Relaxed structures from a DFT study of Hf on Si's site near the interface of orthorhombic Hf0.5Zr0.5O2(100) on amorphous SiO2

They can include metastable forms and reference structures, such as a clean host or a free molecule. Learned potentials proposed many of the starting structures, and made any amorphous part.

A periodic cell (Hf51O348Si73Zr50, charge +2), relaxed in HSE06:
522
Lattice="11.3553 11.343 0 -11.2586 11.343 0 0 0 25.8547" pbc="T T T"
O -2.915 5.766 0.004
O -0.291 10.343 0.023
O -1.614 19.339 0.027
O -0.486 5.328 0.075
O 2.734 5.941 0.12
O -1.514 7.767 0.09
O -0.059 21.554 0.053
O 4.644 7.757 0.23
O -4.535 12.437 0.157
O 6.812 12.357 0.216
O 2.918 17.345 0.176
O -6.307 7.63 0.253
O -3.969 8.816 0.259
O 7.109 8.791 0.29
O 2.316 10.701 0.306
O -1.968 13.258 0.29
O 9.369 13.256 0.313
O 0.366 18.134 0.298
O -8.858 10.892 0.358
O -6.362 15.58 0.399
O 4.899 15.432 0.452
Hf 1.108 16.319 0.915
Hf -7.736 9.263 1.037
Zr -8.852 13.078 0.968
Zr 2.443 13.226 0.97
Zr -2.166 15.478 0.95
Zr -2.214 4.081 1.094
Zr 0.048 8.654 1.098
Hf 1.269 4.871 1.227
Zr 0.02 19.913 1.228
Zr 4.585 5.919 1.291
Zr -4.474 10.721 1.264
Zr 6.847 10.659 1.333
Hf -5.369 14.177 1.341
Zr 4.691 17.171 1.296
Hf 3.591 9.496 1.359
Hf 10.516 11.92 1.432
Hf -0.816 11.984 1.443
Hf 5.942 14.094 1.392
Hf -3.063 18.746 1.403
Hf -3.115 7.373 1.495
O 8.791 10.725 1.73
O -0.384 3.611 1.825
O 1.894 8.349 1.751
O -2.527 10.768 1.773
O 4.268 12.894 1.796
O -7.017 13.016 1.804
O -0.363 15.056 1.834
O -4.746 17.618 1.863
O 1.907 19.813 1.88
O -4.75 6.209 1.956
O -5.952 10.1 2.417
O -3.608 14.693 2.422
O 2.063 14.788 2.417
O 0.903 1.054 2.465
O 1.981 3.336 2.509
O 3.042 5.529 2.541
O -1.367 7.961 2.532
O 5.315 10.093 2.496
O 0.992 12.455 2.47
O 7.754 14.669 2.47
O -2.437 5.614 2.614
O -0.235 10.23 2.624
O -2.42 16.972 2.581
O -1.381 19.268 2.576
O -7.159 7.945 2.659
O -4.785 12.389 2.723
O 3.305 16.946 2.696
O -0.242 21.557 2.701
O 0.63 6.192 2.801
O 4.125 7.895 2.753
O 6.515 12.37 2.774
O 0.749 17.506 2.913
O -3.8 8.65 2.99
O 7.471 8.731 2.962
O 3.002 10.705 2.999
O -8.281 10.79 3.012
O 5.353 15.331 3.038
O -6.006 15.454 2.984
O -1.539 1.595 3.116
O -1.47 12.988 3.116
Zr -6.647 11.864 3.619
Zr 0.301 14.221 3.621
Zr 2.47 18.676 3.618
Zr 0.199 2.792 3.673
Zr -4.293 5.114 3.718
Zr 2.38 7.319 3.656
Zr -2.016 9.707 3.696
Zr 9.271 9.691 3.75
Zr 4.679 11.888 3.692
Zr -4.216 16.471 3.655
Hf 3.437 4.051 4.028
Hf -1.03 6.335 4.023
Hf -5.668 8.603 3.977
Hf 5.667 8.58 4.035
Hf -10.039 10.863 3.984
Hf 1.226 10.921 3.999
Hf -3.322 13.16 4.021
Hf 3.476 15.437 4.043
Hf -0.962 17.649 4.019
Hf 8 13.145 4.064
O 1.262 8.812 4.446
O -0.952 4.267 4.506
O -5.484 6.543 4.503
O 5.84 6.541 4.495
O -3.198 11.1 4.515
O 8.094 11.104 4.546
O -7.724 13.349 4.482
O 3.539 13.338 4.458
O -0.922 15.599 4.508
O 1.308 20.139 4.502
O 0.516 1.258 5.035
O -1.732 8.107 5.043
O -6.239 10.356 5.029
O 0.547 12.653 5.032
O -3.972 14.917 5.044
O 2.773 5.803 5.055
O 5.052 10.347 5.059
O 7.351 14.896 5.091
O 2.798 17.175 5.132
O -1.691 19.44 5.063
O 1.68 3.538 5.246
O -2.822 5.832 5.224
O -0.565 10.392 5.236
O 1.732 14.905 5.224
O -2.786 17.173 5.22
O -7.355 8.092 5.26
O 3.947 8.074 5.307
O -5.055 12.642 5.331
O 6.217 12.634 5.339
O -0.54 21.714 5.281
O 0.252 6.559 5.636
O -4.347 8.83 5.668
O 6.972 8.831 5.684
O -8.817 11.097 5.703
O 2.482 11.104 5.685
O -2.1 13.382 5.75
O 9.253 13.383 5.747
O -6.575 15.609 5.708
O 4.741 15.617 5.711
O 0.232 17.883 5.701
Zr -2.201 4.092 6.323
Zr 4.579 6.341 6.308
Zr 0.072 8.645 6.272
Zr -4.447 10.893 6.287
Zr 6.853 10.893 6.324
Zr -8.94 13.139 6.302
Zr 2.346 13.156 6.301
Zr -2.158 15.434 6.305
Zr 4.614 17.707 6.305
Zr 0.128 19.973 6.283
Hf -3.198 7.441 6.601
Hf -7.651 9.692 6.62
Hf 3.641 9.69 6.636
Hf -0.907 11.996 6.618
Hf 10.419 11.969 6.632
Hf -3.129 18.77 6.612
Hf 1.36 5.132 6.654
Hf -5.4 14.228 6.672
Hf 5.897 14.234 6.689
Hf 1.406 16.492 6.665
O -4.879 6.245 7.109
O 1.908 8.587 7.116
O -4.836 17.602 7.119
O 1.976 19.923 7.128
O -0.362 4.012 7.164
O -2.625 10.846 7.161
O 8.676 10.857 7.186
O -7.121 13.105 7.195
O 4.174 13.102 7.187
O -0.32 15.341 7.16
O 0.831 1.142 7.591
O -1.404 7.961 7.615
O 0.871 12.484 7.589
O -1.361 19.309 7.643
O 3.128 5.681 7.66
O -5.892 10.249 7.655
O 5.404 10.244 7.667
O -3.636 14.795 7.713
O 7.68 14.786 7.723
O 3.192 17.013 7.694
O -2.535 5.703 7.84
O -0.278 10.232 7.81
O -2.49 17.049 7.843
O -0.225 21.571 7.83
O 1.984 3.412 7.943
O -7.032 7.992 7.857
O 4.256 7.998 7.888
O 2.028 14.75 7.929
O -4.737 12.522 7.977
O 6.567 12.515 7.976
O 0.75 6.292 8.307
O -3.779 8.584 8.31
O 7.522 8.589 8.32
O 0.805 17.636 8.327
O -1.527 1.778 8.411
O -8.231 10.844 8.359
O 3.063 10.846 8.362
O -1.486 13.118 8.403
O -6.019 15.331 8.407
O 5.292 15.316 8.414
Zr -4.364 5.232 8.921
Zr 2.495 7.441 8.889
Zr 9.226 9.745 8.899
Zr -2.085 9.753 8.887
Zr -4.319 16.576 8.928
Zr 2.554 18.79 8.883
Zr 0.183 2.896 8.961
Zr -6.506 11.994 8.972
Zr 4.795 11.993 8.976
Zr 0.224 14.242 8.954
Hf 1.216 10.837 9.149
Hf -1.093 6.428 9.18
Hf -10.076 10.837 9.15
Hf -1.045 17.774 9.188
Hf -5.599 8.723 9.29
Hf 5.705 8.715 9.305
Hf 3.429 4.04 9.367
Hf -3.324 13.285 9.357
Hf 7.989 13.28 9.36
Hf 3.467 15.391 9.357
O 1.215 8.786 9.642
O 1.269 20.129 9.643
O -5.594 6.63 9.67
O 5.709 6.626 9.687
O -0.983 4.371 9.822
O -0.941 15.715 9.816
O -2.999 11.296 9.953
O 8.312 11.293 9.971
O -7.711 13.328 9.992
O 3.59 13.324 9.994
O 0.653 1.235 10.09
O 0.686 12.577 10.098
O 2.737 5.841 10.242
O -1.697 8.17 10.212
O 5.168 10.483 10.249
O 2.783 17.187 10.248
O -1.648 19.515 10.231
O -6.144 10.482 10.251
O -2.885 5.985 10.395
O -0.589 10.395 10.352
O -3.95 15.066 10.407
O 7.359 15.062 10.403
O -2.836 17.332 10.404
O -0.532 21.738 10.36
O -7.406 8.214 10.518
O 1.62 3.555 10.638
O 3.899 8.215 10.555
O -5.054 12.812 10.631
O 6.25 12.807 10.621
O 1.663 14.902 10.616
O -4.268 8.987 10.918
O 7.035 8.978 10.937
O 0.02 6.574 10.996
O -6.588 15.67 11.045
O 4.72 15.671 11.031
O 0.07 17.915 11.001
O -2.138 2.228 11.134
O -9.027 10.866 11.105
O 2.264 10.861 11.114
O -2.084 13.577 11.126
Zr 0.13 8.685 11.444
Zr 4.507 17.767 11.434
Zr 0.191 20.025 11.442
Zr -2.266 4.296 11.498
Zr 4.457 6.424 11.457
Zr -9.074 12.905 11.522
Zr 2.228 12.902 11.518
Zr -2.213 15.641 11.498
Zr -4.566 10.987 11.69
Zr 6.742 10.977 11.69
Hf -1.262 11.778 11.661
Hf 10.037 11.765 11.666
Hf -3.071 7.58 11.824
Hf -3.014 18.923 11.845
Hf 1.227 5.282 11.86
Hf 1.291 16.63 11.852
O -4.921 6.419 12.132
Hf -5.354 14.413 12.127
Hf 5.951 14.402 12.103
O 6.387 6.41 12.153
O 1.816 8.262 12.279
Hf -7.937 9.524 12.302
Hf 3.346 9.525 12.332
O 1.887 19.602 12.265
O -0.443 4.008 12.506
O -0.38 15.358 12.498
O 0.284 1.499 12.571
O 8.46 11.137 12.59
O -2.849 11.161 12.579
O 0.326 12.85 12.596
O 2.996 5.843 12.83
O 3.071 17.177 12.823
O -1.419 8.21 12.866
O -0.35 10.351 12.929
O -1.345 19.545 12.877
O -0.274 21.69 12.929
O -2.536 5.83 12.983
O 3.517 12.335 12.962
O -7.788 12.354 12.97
O -2.471 17.17 12.99
O -6.688 7.785 13.143
O -6.129 10.422 13.082
O 5.172 10.406 13.084
O -5.18 12.639 13.141
O 6.128 12.625 13.126
O 4.621 7.762 13.188
O -3.798 15.182 13.222
O 7.491 15.185 13.205
O 1.873 3.287 13.304
O 1.956 14.633 13.26
Si 0.262 2.873 13.402
Si 0.341 14.24 13.401
Si -5.203 7.282 13.546
O -4.019 8.326 13.503
O 7.298 8.315 13.524
Si 6.115 7.267 13.572
O -6.739 14.793 13.566
O 4.584 14.776 13.554
O 0.794 5.872 13.768
Si -6.468 11.871 13.794
Si 4.842 11.861 13.784
O 0.87 17.214 13.767
Si -0.99 9.307 14.011
Si -0.886 20.637 14.013
Si -3.518 5.187 14.13
O -8.574 9.88 14.158
O 2.693 9.877 14.183
Si -3.433 16.522 14.15
Si 2.265 6.152 14.327
Si 2.346 17.484 14.317
Si 3.161 3.532 14.398
Si 3.225 14.866 14.379
O -4.842 6.062 14.584
O -4.755 17.394 14.611
O -0.387 2.611 14.805
O 0.285 8.753 14.811
O 0.397 20.081 14.8
O -0.202 14.063 14.854
O -2.137 9.626 15.103
O 9.253 9.608 15.129
O 2.89 4.918 15.172
O 2.505 7.47 15.2
Si 1.849 8.958 15.195
O 2.958 16.246 15.163
O 2.618 18.803 15.178
Si 1.962 20.29 15.171
O -6.496 12.024 15.418
O 4.814 12.011 15.405
O -2.668 5.001 15.479
O -8.364 13.723 15.498
O 2.946 13.715 15.478
O -2.554 16.332 15.485
O 0.38 11.655 15.94
O -10.899 11.617 15.96
Si -0.273 1.737 16.161
Si -0.18 13.143 16.181
O -1.85 7.379 16.408
Si -7.133 13.185 16.391
Si 4.18 13.177 16.371
O -1.68 18.683 16.425
O 5.175 14.464 16.531
Si -2.143 8.966 16.601
O -1.733 12.993 16.578
O -6.151 14.48 16.562
Si -1.962 20.272 16.614
Si -1.925 5.793 16.695
O -9.465 9.57 16.68
O 1.741 9.589 16.703
O 9.566 12.883 16.666
Si -1.818 17.105 16.72
O -0.511 5.051 16.947
O -0.426 16.352 17.048
Si 0.487 10.526 17.125
Si 0.646 21.84 17.141
O 0.574 2.656 17.175
O 0.636 13.994 17.285
O 7.889 9.132 17.419
O -3.555 9.171 17.422
O -0.904 9.701 17.357
O -3.74 14.388 17.43
O 7.597 14.423 17.41
O -0.731 20.999 17.39
Si -5.204 14.918 17.798
Si 6.117 14.916 17.768
O -7.57 12.756 17.898
O 3.73 12.753 17.875
Si -2.494 13.511 17.897
Si 8.823 13.544 17.935
Si -0.132 3.86 17.991
O -2.657 5.595 18.105
Si -0.121 15.159 18.116
O 6.158 16.501 18.132
O -2.603 16.909 18.102
O -5.142 16.504 18.15
O -10.407 11.339 18.492
O 0.704 11.415 18.468
O -1.444 3.159 18.678
O -2.998 12.221 18.703
O -1.453 14.441 18.727
O 8.221 12.354 18.828
Si -4.259 8.922 18.892
Si 7.265 8.918 18.912
Si -3.963 5.82 18.989
Si -3.894 17.148 19.002
O 0.914 4.412 19.056
O -5.714 14.11 19.1
O 5.593 14.107 19.061
O -5.873 9.035 19.188
O 5.687 9.173 19.206
O -3.997 7.39 19.287
Si 4.285 13.208 19.347
O 0.772 15.683 19.328
O -3.87 18.714 19.321
Si -7.016 13.197 19.377
O 1.709 6.938 19.502
O 1.333 18.249 19.705
O 0.708 9.322 19.828
O 8.077 9.906 19.897
O -3.58 9.969 19.921
Si 0.326 10.872 19.943
Si -2.76 11.35 20.029
Si 0.449 22.32 19.986
Si 8.616 11.412 20.07
O 0.607 20.732 20.069
Si 1.263 5.521 20.151
O 3.297 8.965 20.163
O 10.196 11.402 20.223
O -6.575 11.874 20.168
O 4.722 11.904 20.166
O -1.228 10.994 20.267
O -3.848 5.068 20.406
Si 1.837 8.314 20.353
O -7.962 14.001 20.434
O 3.32 14.017 20.387
O -3.809 16.382 20.415
Si 1.237 16.782 20.381
O -8.229 8.721 20.45
Si -6.623 8.775 20.622
Si 4.846 8.912 20.576
Si 1.587 19.586 20.583
O 2.507 5.032 21.043
O 2.701 16.455 20.952
O 0.016 5.772 21.146
O -10.081 11.748 21.121
O 1.089 11.683 21.102
O -3.206 12.268 21.262
O 5.14 15.654 21.263
O -6.234 15.774 21.262
O -6.118 7.428 21.374
O 5.157 7.52 21.365
O 8.009 12.087 21.382
Si 3.614 15.238 21.443
Si 3.532 3.896 21.484
O -6.229 9.916 21.706
O 5.21 10.008 21.718
Si -6.541 11.486 21.741
Si 4.747 11.544 21.745
Si 6.656 15.939 21.686
Si -4.703 15.979 21.692
O 0.248 16.86 21.671
O 1.473 8.108 21.908
O 1.089 19.296 22.103
O 7.35 14.587 22.218
O -4.085 14.613 22.271
O 3.311 11.681 22.429
Si -3.989 13.018 22.419
O -7.919 11.755 22.489
Si 1.732 11.926 22.544
O -5.446 12.353 22.546
Si 7.288 13.002 22.457
Si -9.5 11.961 22.592
O 5.758 12.498 22.572
O -4.781 5.744 22.832
Hf 0.289 6.803 22.759
O -4.731 17.174 22.8
Si 0.495 17.97 22.831
Si -5.817 6.988 22.902
Si 5.437 7.025 22.877
O 3.386 14.97 23.034
O 3.394 3.606 23.086
O 1.429 13.406 23.139
O 1.406 2.078 23.207
O -1.482 6.498 23.62
O 4.095 6.522 23.641
O 1.59 5.724 23.682
O -10.067 10.871 23.669
O 1.134 10.894 23.659
O 4.176 17.976 23.688
O -0.866 18.117 23.687
O -5.097 8.176 23.767
O 5.997 8.238 23.814
O -3.143 12.782 23.787
O 8.117 12.765 23.834
O 1.665 17.571 23.862
Si 2.52 14.143 24.122
Si 2.501 2.814 24.188
Si 2.721 6.544 24.472
O 2.207 8.124 24.685
Si 2.896 18.263 24.662
O 0.794 7.959 24.979
O 3.301 13.039 25.001
O -7.933 13.057 25.023
Si -1.537 6.332 25.181
Si 1.035 11.084 25.239
O 2.772 19.794 25.162
Si -5.364 8.644 25.269
Si 5.705 8.709 25.311
Si -10.177 11.043 25.251
Si 7.974 13.233 25.339
Si -3.341 13.274 25.281
Si -1.1 17.803 25.27
O 1.889 14.913 25.469
O -0.607 16.153 25.529
O 1.838 3.498 25.582
O -3.837 14.771 25.647
O -6.033 10.072 25.651
O 7.464 14.712 25.739
O 0.573 1.16 25.78
O 5.112 10.154 25.763
O 0.652 12.561 25.814
O -2.641 17.248 25.831
